Calculated properties

When the (100) surface of WHfO4 [Pmn21] (7.6 Å film) is calculated with PET-MAD-S 1.6 (machine-learned potential), the surface energy is 1.6 J/m².
When the (11-20) surface of Ga2CS [R3m] (3.5 Å film) is calculated with PET-MAD-S 1.6 (machine-learned potential), the surface energy is 0.8 J/m².
When the (0001) facet of hexagonal potassium antimonide (K3Sb) [P63/mmc] (10.7 Å film) is calculated with LDA (remark: doubtful: it includes the strain energy of another functional's geometry), the surface energy is 0.2 J/m².
We ran GGA-PBE on the (10-10) facet of hexagonal thallium monoselenide (TlSe) [P63/mmc] (4.5 Å film) and found that its surface energy is 0.1 J/m².
We ran GGA-PBEsol on tetragonal Fe4Ni(110) surface [I4/m] (4.4 Å film) and found that its surface energy is 3.0 J/m².
When orthorhombic Cd3SSeTe(100) surface [Imm2] (6.6 Å film) is calculated with GGA-PBE, the surface energy is 0.3 J/m².
We ran GGA-PBE on the (11-20) facet of rhombohedral nickel trialuminide (NiAl3) [R-3m] (8.6 Å film) and found that its surface energy is 1.2 J/m².
When orthorhombic rhodium germanide(001) surface (12.9 Å film) is calculated with r²SCAN (remark: doubtful: it includes the strain energy of another functional's geometry), the surface energy is 1.7 J/m².